DFT results

CsRbAgP (Ama2)
functional: HSE
bulk elastic modulus: 19 GPa

Ca₂LaYGa₄Si₄ (C2/m)
functional: GGA-PBEsol
N(E) within ~0.4 eV of EF: 0.362 states/eV per atom

Cd₄SiGeSe₈ (Amm2)
functional: GAM
strong-absorption onset (α = 10 μm⁻¹): 2.509 eV
reflectance at 589 nm: 25.65 %
index of refraction n for 589 nm light: 3.034
imaginary part of the refractive index at 589 nm: 0.227
index of refraction n for 193 nm light: 1.945
imaginary part of the refractive index at 193 nm: 1.861

BaPd₂Al₅ (Immm), (100) surface plane, 10.4 Å thick layer
functional: HSEsol
remark: doubtful: it includes the strain energy of another functional's geometry
surface formation energy: 1.3 J m-2

hcp Fe, gallium at a substitutional site, 1 of 36 replaced
functional: r²SCAN
N(E) within ~0.4 eV of EF: 0.947 states/eV per atom
spin polarization around the Fermi energy: -69.36 %
total magnetization of the cell: 97.25 μB
maximum local spin moment: 2.918 μB

Ca3Mg2Al, (110) film, about 11 Å thick
functional: SCAN+rVV10
computed band gap Eg: 0.0 eV

TiRuRhZn (P4mm), neutral titanium vacancy defect, supercell of 32 atoms
functional: r²SCAN+D3(BJ)
N(E) within ~0.4 eV of EF: 0.630 states/eV per atom

Cs₃RbAu₂P₂ (Pm)
functional: HSE
reciprocal of the direction-averaged inverse hole effective mass: 0.987 m₀

Co₄Cu, (110) slab, approx. thickness: 12 Å, orientation: {210} (parent cubic basis)
functional: DFT-LDA
net magnetic moment μ: 1.3 μB per atom

HgAs₂ (P3̄m1), (112̄0) surface plane, 7.4 Å thick layer
functional: HSE
computed band gap Eg: 1.0 eV

RhPt₂Zn (R3̄m), (101̄0) surface plane, 7.9 Å thick layer
functional: r²SCAN+D3(BJ)
remark: doubtful: it includes the strain energy of another functional's geometry
surface formation energy: 2.3 J m-2

La₂AuAl₇ (P4mm), gallium replacing aluminum (site 2 of 5), 1 of 28 replaced
functional: HSE
N(E) within ~0.4 eV of EF: 0.301 states/eV per atom

GaAl₆P₃As₄ (C2/m)
functional: GAM
N(E) within ~0.4 eV of EF: 0.378 states/eV per atom

Zr₂Ti₃CrN₆ (C2/m), neutral titanium vacancy defect (site 1 of 2), supercell of 24 atoms
functional: TM
N(E) within ~0.4 eV of EF: 0.339 states/eV per atom
spin polarization around the Fermi energy: -3.15 %
total magnetization of the cell: 4.083 μB
maximum local spin moment: 2.218 μB

KPbP (P63mc), (11-20) surface, 8.3 Å film
functional: HSE
ionization potential: 3.4 eV

CrIrGa₂ (Fm3̄m), (110) surface plane, 4.3 Å thick layer
functional: PBEsol+SOC
computed band gap Eg: 0.0 eV